Simulation summary

| Compound | Symmetry | Case | Method | Remark | Vacuum work function [eV] |
|---|---|---|---|---|---|
| Ti<sub>2</sub>WMoC<sub>4</sub> | R3m | (11-20) face, 7.6-Å-thick slab | HSEsol | - | 3.99 |
| Sc<sub>5</sub>Ru<sub>4</sub>Au | P4/mmm | (110) face, 9.1-Å-thick slab | LDA | - | 3.81 |
| Ca<sub>3</sub>Mg<sub>4</sub> | P6<sub>3</sub>/m | (0001) face, 8.2-Å-thick slab | r2SCAN | - | 3.32 |
| La<sub>8</sub>AgCu<sub>2</sub> | C2/m | (110) face, 14.8-Å-thick slab | HSE06 | - | 2.68 |
| B<sub>3</sub>N<sub>2</sub>P | I-4m2 | (100) face, 4.2-Å-thick slab | r2SCAN+D3(BJ)-ATM | - | 5.13 |
| Ta<sub>2</sub>WSi<sub>2</sub> | P4/mbm | (101) face, 12.4-Å-thick slab | HISS | - | 4.06 |
| FeCo<sub>2</sub>Ni | R3m | (11-20) face, 6.2-Å-thick slab | HSE06 | doubtful: the run may have ended in a false, metastable or unconverged electronic or spin state | 4.10 |
| Pt<sub>2</sub>Au | P-3m1 | (0001) face, 7.0-Å-thick slab | WC | - | 6.26 |
| Au4Cu3 | I4/mmm | (100) surface, 7.3 Å film | r2SCAN | - | 4.69 |
| Ag<sub>5</sub>Al | - | slab model of the (11-20) surface, ≈9-Å-thick layer, film plane {110} in the underlying cubic frame, outermost Ag exchanged for Au | r2SCAN | - | 4.78 |
| RuFeAl<sub>2</sub> | Fm-3m | (110) face, 4.1-Å-thick slab | PBEsol+SOC | - | 4.57 |
| Ca2Cu3 | - | (10-10) film, about 11 Å thick, with Li for the outermost Ca | PBEsol | - | 3.58 |